VASP (PBE) and PyCCE gives the NV⁻ defect in diamond containing 0.8% carbon-13 and strained by (0, 0, +1)% an isotropic ¹³C HFCC at C1 of 95.6 MHz, a nuclear-spin memory qubits per defect center of 0.237, a spin dephasing time T_2* of 2.98 µs and a spin–spin relaxation time T_2 (Hahn echo) of 1.23 ms.